DFT results

- SiH3CH3* on Ni–Si-terminated NiSi(111) with 1.9 preadsorbed Cp groups per nm², in-plane cell area 1.54 nm²: RPBE//rev-vdW-DF2 (remark: the same calculation in rev-vdW-DF2 missed its lab check on clean surfaces; an adsorbed state may be short-lived; the clean surface's cell may differ in width) change in adsorption energy from the clean surface (positive if weaker) -0.05 eV
- HCOO adsorbed on Ru(10-15) precovered with 2.4 Me-amd per nm², 1.69 nm² cell, Me-amd: N,N'-dimethylacetamidinate: rev-vdW-DF2 (remark: this method missed its lab check on clean surfaces; the clean surface's cell may differ in width) change in adsorption energy from the clean surface (positive if weaker) 0.53 eV
- AlH3(N(CH3)3) adsorbed on Al/Sc-terminated Al3Sc(111) precovered with 5.2 I per nm², in-plane cell area 1.16 nm²: optB88-vdW//rev-vdW-DF2 (remark: the same calculation in rev-vdW-DF2 missed its lab check on clean surfaces; the layer rearranges into a higher form than its reference, and a lower one may exist; an adsorbed state may be short-lived; it may split as it lands) change in adsorption energy from the clean surface (positive if weaker) 0.30 eV
- CH2OH coadsorbed with acac on Rh(111) (acac preadsorbed at 1.9 nm⁻²), 1.57 nm² cell, acac: acetylacetonate: optB88-vdW//rev-vdW-DF2 (remark: the same calculation in rev-vdW-DF2 missed its lab check on clean surfaces; the clean surface's cell may differ in width) change in adsorption energy from the clean surface (positive if weaker) -0.07 eV
- SiHCl3 on Si-terminated MnP-type RhSi(011) (cell axes b < a < c) pre-covered with 7.6 Cl/nm², in-plane cell area 1.58 nm²: optB88-vdW//rev-vdW-DF2 (remark: the same calculation in rev-vdW-DF2 missed its lab check on clean surfaces; it binds differently on the clean surface) change in adsorption energy from the clean surface (positive if weaker) 0.12 eV
- SiH2I on CH3-covered, Si-terminated NbSi2(10-12) (CH3 coverage 7.8 nm⁻²), in-plane cell area 1.53 nm²: r2SCAN+rVV10//rev-vdW-DF2 (remark: the same calculation in rev-vdW-DF2 missed its lab check on clean surfaces; the surface itself rearranges; an adsorbed state may be short-lived; a bond is so stretched that an adsorbate may be little more than its pieces; may include a further rebuilding of the surface; the clean surface was searched harder than the layer) change in adsorption energy from the clean surface (positive if weaker) 1.09 eV
- Ir(MeCp)(chd) adsorbed on Ir(211) precovered with 5.5 H per nm², 1.82 nm² cell, chd: 1,3-cyclohexadiene: r2SCAN+rVV10//rev-vdW-DF2 (remark: the same calculation in rev-vdW-DF2 missed its lab check on clean surfaces; an adsorbate's ring lies on the surface, and has nearly left its metal; an adsorbed state may be short-lived) change in adsorption energy from the clean surface (positive if weaker) 1.39 eV
- Ti(N(CH3)2)2Cl2 adsorbed on Al-terminated γ-TiAl(110) precovered with 5.8 C2H5 per nm², in-plane cell area 1.37 nm²: r2SCAN+rVV10//rev-vdW-DF2 (remark: the same calculation in rev-vdW-DF2 missed its lab check on clean surfaces; the surface itself rearranges; may include a further rebuilding of the surface; the slab's lower magnetic state isn't used; it binds differently on the clean surface) change in adsorption energy from the clean surface (positive if weaker) 1.91 eV
- HCOOH on the (110) surface of molybdenum precovered with 1.7 C6H6 species per nm², in-plane cell area 1.75 nm²: r2SCAN+rVV10//rev-vdW-DF2 (remark: the same calculation in rev-vdW-DF2 missed its lab check on clean surfaces; the clean surface's cell may differ in width) change in adsorption energy from the clean surface (positive if weaker) 0.02 eV
- Ru/Si-terminated CsCl-type RuSi(110) precovered with 14.4 Si per nm², with SiH3SiHSiH3 adsorbed, in-plane cell area 0.97 nm²: r2SCAN+rVV10//rev-vdW-DF2 (remark: the same calculation in rev-vdW-DF2 missed its lab check on clean surfaces; the surface itself rearranges; a bond is so stretched that an adsorbate may be little more than its pieces; an adsorbed state may be short-lived; the clean surface was searched harder than the layer) change in adsorption energy from the clean surface (positive if weaker) 2.90 eV
- SiH3N(CH3)2 adsorbed on Ni-terminated δ-Ni2Si(100) (axes b < a < c) precovered with 13.4 Si per nm², in-plane cell area 1.05 nm²: rev-vdW-DF2 (remark: this method missed its lab check on clean surfaces; the surface itself rearranges; an adsorbed state may be short-lived; it may split as it lands; the clean surface was searched harder than the layer; it binds differently on the clean surface) change in adsorption energy from the clean surface (positive if weaker) 1.26 eV
- AlI2 on the Al/Co-terminated (110) surface of CoAl at an initial Cl coverage of 6.6 atoms nm⁻², in-plane cell area 0.91 nm²: r2SCAN+rVV10//rev-vdW-DF2 (remark: the same calculation in rev-vdW-DF2 missed its lab check on clean surfaces; an adsorbed state may be short-lived; a bond is so stretched that an adsorbate may be little more than its pieces; the slab's lower magnetic state isn't used) change in adsorption energy from the clean surface (positive if weaker) 1.43 eV